When Mo(C6H6)2(ads) on H-precovered Mo(321) with an H areal density of 10.8 × 10^14 cm⁻² (1.67 nm² of surface per periodic cell) is calculated with rev-vdW-DF2 (remark: an adsorbate's ring lies on the surface, and has nearly left its metal), the shortest bond from adsorbate Mo to surface Mo is 2.68 Å, the shortest bond from adsorbate C to surface Mo is 2.18 Å, the longest C-C bond length within the adsorbate is 1.50 Å and the longest Mo-C bond length within the adsorbate is 2.61 Å.